Simulation summary

NbIrSe4 (space group #31)
functional: DFT-HSE06
calculated direct band gap: 0.56 eV
calculated electronic band gap E_g with SOC included: 0.44 eV
calculated minimum direct band gap with spin-orbit coupling: 0.44 eV